DFT results

- L12 SnPt3 (space group #221), -1% biaxial strain parallel to (001): MS0 near-Fermi-level density of states (DOS, window half-width ≈ 0.2 eV) 0.300 states/eV per atom, average Fermi velocity 3.422 10⁵ m/s, strain energy per atom 4.024 meV atom⁻¹, mean in-plane normal stress in the tension-positive convention -3.400 GPa
- YLiI4 (space group #12): r2SCAN+D3(BJ) wavenumber of the lowest-lying optical phonon at the Brillouin zone centre (negative if imaginary) 46.76 cm-1